Simulation summary

atomistic model 2 of SiO₂ on the (001) surface of silicon, model's 83 O atoms bonded to two Si in the amorphous SiO2 in a stack
functional: PBEsol on HSE06 geometries
remark: atoms' shifts narrowly missed their lab check; one small model of the interface
mean O 1s chemical shift (initial state) from the average binding energy in the bulk-like region of the amorphous SiO₂: 0.05 eV
minimum initial-state ΔBE(O 1s) vs. mean line in the a-SiO₂ interior: -0.28 eV
maximum O 1s binding-energy shift in the initial-state approximation, referenced to the mean in the amorphous SiO₂ interior: 0.45 eV